Simulation summary

R-3m PdCoO2(01-15) on Ia-3 In2O3(100) was studied in r2SCAN+rVV10, where its shortest interfacial contact distance equals 1.91 Å.